Computed values

Br1 Cl1 Cs1 I1 Sn1 in Pmmm, #47 ((1,1) superlattice) was studied in DFT (PBEsol), where its mean distance from Br to its 2 nearest neighbours equals 3.051 Å.